First-principles data

| Crystal | Symmetry | System | Theory | Remark | Result |
|---|---|---|---|---|---|
| C2SiTi2V | P6_3mc | - | WC | - | density of states within about 0.4 eV of the Fermi level 0.408 states/eV per atom |
| Cu2SnTe3 | Imm2 | +1.6% biaxial strain in the (001) plane, other dimensions held | r2SCAN | without LO-TO splitting | highest zone-center phonon frequency 176 cm⁻¹ |
| Ca2La4In2SO | I4/mmm | - | r2SCAN | doubtful | highest zone-centre vibration of the computed cell 351.8 cm⁻¹ |
| AsIn5N2P2 | R3m | - | PET-OMat-S (machine-learned potential) | - | volume 23 Å³ per atom |